Zn2AlO2N (space group Cmc21) by r²SCAN => bulk modulus 164 GPa
Ca5Si2N6 (space group C2/c) by r²SCAN => bulk modulus 105 GPa
BaZrB2O6 (space group R-3c) by r²SCAN+rVV10 => bulk modulus 102 GPa
Be2MgSe3 (space group Cc) by r²SCAN => bulk modulus 67 GPa
ZnTiHfN (space group Cmcm) by r²SCAN => bulk modulus 151 GPa
B11 AgTi by r²SCAN => bulk modulus 115 GPa
Ti5Mn7 (space group P-3m1) by r²SCAN => bulk modulus 63 GPa
Co2YGe2 (space group I4/mmm) by r²SCAN => bulk modulus 123 GPa
Fe4Mn5O12 (space group P-1) by r²SCAN+U => bulk modulus 167 GPa
TaMnGe (space group P-62m) by r²SCAN => bulk modulus 161 GPa
Ti5Te4 (space group I4/m) by r²SCAN+rVV10 => bulk modulus 35 GPa
WFe2 (space group I4/mmm) by r²SCAN => bulk modulus 232 GPa